Calculated properties

- ordered BeBr$_{0.5}$Cl$_{1.5}$ [Cm]: PBE+D3(BJ) incompressibility 11 GPa